Simulation summary

SnO2 (P42/mnm) with Mo on 3.12% of the Sn sites (8.6×10²⁰ cm⁻³), periodic array of neutral dopants, at the undoped r2SCAN lattice, no spin-orbit coupling by LAK on r2SCAN geometries (remark: not checked against measurements) -> calculated mean energy of the second-lowest majority-spin Mo d level in the gap (above the valence band edge) 2.14 eV, calculated bottom of the second-lowest majority-spin Mo d level in the gap (above the valence band edge) 2.13 eV, calculated top of the second-lowest majority-spin Mo d level in the gap (above the valence band edge) 2.15 eV, filling of the second-lowest majority-spin Mo d level in the gap 98 %, share on Mo of the second-lowest majority-spin Mo d level in the gap 71 %
gas-phase dissociation Ti(NH2)2(NMe2)2⁺ → Ti(NH2)2(NMe2)⁺ + NMe2 by ωB97M-V//ωB97X-D3(BJ) (remark: not checked against measurements) -> dissociation energy at 0 K 2.27 eV
formation of cyclo[C(CH$_{2}$CH$_{3}$)CH$_{2}$CH$_{2}$CH$_{2}$CH]* and H* from cyclo[C(CH$_{2}$CH$_{3}$)CH$_{2}$CH$_{2}$CH$_{2}$CH$_{2}$]* on the Rh(211) facet by harmonic transition-state theory on RPBE//rev-vdW-DF2 -> log10 of the forward rate constant in s⁻¹ (200 °C) 12.9, log10 of the forward rate constant in s⁻¹ (300 °C) 12.9, log10 of the forward rate constant in s⁻¹ (400 °C) 13.0, log10 of the backward rate constant in s⁻¹ (300 °C, per site at unit coverages) 6.6
amorphous InGaZnO4, O atom (bonded to 2 In, 1 Ga and 1 Zn; 2.63 Å from the defect) at an O vacancy (charge 0; the missing O was bonded to 2 In and 2 Ga; nearest metals In at 1.6 Å, Ga at 2.0 Å, Ga at 2.4 Å, In at 2.6 Å and Zn at 2.9 Å) by r2SCAN (remark: such values missed their lab check; a learned potential made the glass; the sign means little, as η is near 1) -> quadrupole coupling C_Q of ¹⁷O -3.56 MHz, field-gradient asymmetry η 0.95
the aqueous oxidation of the Si-Si bond of Si(GeH3)(SiH3)(OH)-SiH3 (a cluster model of SiGe) by H2O2, 3 further explicit waters, etchant at 1 mol/L, multistep oxidation by PBE0-D3(BJ)/SMD//B3LYP-D4 (remark: this method missed its lab check; the change with temperature is unreliable) -> log10 of the Eyring rate per bond in s⁻¹ (80 °C, 1 mol/L of etchant) -2.3
dehydrated a-SiO$_{2}$ (strained, exposed Si sites, 1.4 free OH nm⁻²), C atom (in CF2; bonded to 2 F, and to O and Si of the surface) of reacted CF2 (inserted into a surface Si-O bond), surface concentration Γ = 0.69 nm⁻² by HSE06 ΔSCF on r2SCAN+rVV10 geometries (remark: its lab check passed, but had no case like this; one small patch, and a learned potential made the glass; the surface is metastable, as it has a lower form; other products may be lower) -> core-level C 1s binding energy (from the vacuum level of the adsorbate-free surface, calibrated to one measured line) 296.73 eV
amorphous In-Ga oxide (In:Ga = 1:1), O atom (bonded to 1 In and 2 Ga; 3.85 Å from the defect) at an O vacancy (charge +2; the missing O was bonded to 1 In and 3 Ga; nearest metals In at 2.0 Å, Ga at 2.3 Å, Ga at 2.5 Å, Ga at 2.6 Å and Ga at 2.9 Å) by r2SCAN (remark: such values missed their lab check; a learned potential made the glass) -> quadrupole coupling C_Q of ¹⁷O 4.28 MHz, field-gradient asymmetry η 0.65
silicon, pair made of a Cu interstitial and substitutional C, net magnetization 0 μB (q = +1), 1 μB (q = 0) by DD-r2SCAN (remark: one charge is never the lowest (negative U); the pair isn't bound at some charges; such values missed their lab check) -> emission width at 0 K (electron capture at charge +1) 0.07 eV, emission width at 0 K (hole capture at charge 0) 0.08 eV